Simulation summary

[vdW-DF] CaRh2GaGe [P4/nmm], (100) surface plane, 6.2 Å film (remark: doubtful: it includes the strain energy of another functional's geometry): surface formation energy = 1.1 J m⁻²
[r2SCAN+D3(BJ)-ATM] CaAgGa4 [C2/m], (001) surface plane, 15.5 Å film: surface formation energy = 1.2 J m⁻²
[HISS] Mg2Si3O8 [C2/m], (110) surface plane, 14.2 Å film (remark: doubtful: it includes the strain energy of another functional's geometry): surface formation energy = 1.4 J m⁻²
[HSE06 hybrid DFT] Mn3Fe4 [C2/m], (110) surface, 7.6 Å film (remark: doubtful: it includes the strain energy of another functional's geometry): surface formation energy = 2.2 J m⁻²
[r2SCAN+SOC] Ca3Sn [P6_3/mmc], (0001) surface plane, 11.1 Å film: surface formation energy = 0.7 J m⁻²
[PBEsol+D3(BJ)] Ca3STe2 [P6_3/mmc], (10-10) surface plane, 3.7 Å film: surface formation energy = 1.0 J m⁻²
[HSE06 hybrid DFT] Y4CoAg [C2/c], (110) surface plane, 13.5 Å film (remark: doubtful: it includes the strain energy of another functional's geometry): surface formation energy = 0.8 J m⁻²
[r2SCAN meta-GGA] ScBi2S4Cl [C2/m], (010) surface plane, 9.8 Å film: surface formation energy = 0.6 J m⁻²